First-principles data

Crystal	Space group	Case	Functional	Result
AgInTiS$_{3}$	-	(010)-cut slab, about 8 Å thick, orientation given in the ordered crystal's axes, with lithium in place of the outermost indium	DFT (PBEsol)	EA 4.38 eV
Sc9ZrAl2	P4/mmm	neutral Al-on-Sc antisite (site 3 of 4), 24-atom cell	DFT (r2SCAN)	mean outward NN displacement Δr around the defect -0.066 Å; greatest distance moved by any host atom 0.130 Å
ScTaN2	P63/mmc	(11-20) surface, 7.6 Å film	DFT (r2SCAN)	near-Fermi-level density of states (DOS, window half-width ≈ 0.2 eV) 0.313 states/eV per atom
Fe3Co4	-	(001) film, about 10 Å thick ({100} on the underlying cubic axes), with Pd for the outermost Co	WC	near-Fermi-level density of states (DOS, window half-width ≈ 0.2 eV) 0.701 states/eV per atom; spin polarization P close to the Fermi level -58.08 %; maximum local spin moment 2.941 μ_B
CrPt$_{4}$Cu$_{3}$	C2/m, no. 12	-	HSE12s	near-Fermi-level density of states (DOS, window half-width ≈ 0.4 eV) 0.320 states/eV per atom; maximum local spin moment 3.394 μ_B
PtPd$_{2}$Al	Fmmm, no. 69	Sn$_\text{Al}$, 1 out of 8	DFT (PBEsol)	near-Fermi-level density of states (DOS, window half-width ≈ 0.4 eV) 0.563 states/eV per atom
Nb$_{8}$In	I4/mmm, no. 139	(100) surface, 4.9-Å-thick slab	DFT (r2SCAN)	mean distance to the closest neighbouring atom 2.694 Å; slab thickness d between the centres of the outermost atoms 3.059 Å; shortest nearest-neighbor distance 2.637 Å
V2Al3	P4132	(001) surface, 11.6 Å film	DFT (PBEsol)	near-Fermi-level density of states (DOS, window half-width ≈ 0.2 eV) 0.835 states/eV per atom